We ran r2SCAN meta-GGA on ordered Na0.5Li0.5As in P21/c and found that its computed band gap is 1.2 eV. When AgMgF3 in R-3c is calculated with HSE06 hybrid DFT, the computed band gap is 4.3 eV. We ran HSE06 hybrid DFT on RbVCl6 in R-3 and found that its computed band gap is 1.9 eV. When SrSi(PO4)2 in P-3 is calculated with r2SCAN meta-GGA, the computed band gap is 6.7 eV. When ordered K0.5Li0.5Bi in P4/mmm is calculated with r2SCAN meta-GGA, the computed band gap is 0.0 eV. We ran G0W0 with spin-orbit coupling on Te2SeO7 in Pmn21 and found that its computed band gap is 5.2 eV. When LaAgCdAs2 in P3m1 is calculated with r2SCAN meta-GGA, the computed band gap is 0.9 eV. We ran DD-r2SCANH with spin-orbit coupling on Li2SeI6 in C2/m and found that its computed band gap is 1.6 eV. When Tl2SrO2 in P-3m1 is calculated with an optimally tuned hybrid with spin-orbit coupling, the computed band gap is 2.6 eV. We ran HSE06 hybrid DFT on V2OBr4 in C2/m and found that its computed band gap is 0.0 eV. When Tl3NbO4 in P63 is calculated with HSE06 hybrid DFT, the computed band gap is 2.8 eV. When Ba(IO3)2 in R3 is calculated with optB86b-vdW, the computed band gap is 2.7 eV.